DFT results

* rhombohedral Na₄PaU₃S₈ (R3̄m): r²SCAN ΔHf -1.7 eV/atom
* trigonal La₂Au₆In (P3̄m1): r²SCAN mean atomic volume 23 Å3/atom
* orthorhombic Pd₈CuTe₂ (Immm): r²SCAN Pd 4d electron count per atom (filled states) 9.3, band center ε_4d − EF of occupied Pd states -2.82 eV, Cu 3d electron count per atom (filled states) 9.8, band center ε_3d − EF of occupied Cu states -1.95 eV, Te 5s electron count per atom (filled states) 1.7, band center ε_5s − EF of occupied Te states -12.73 eV
* hexagonal Y₄ZnN₃ (P6₃/mmc): r²SCAN net spin moment 0.1 μB per atom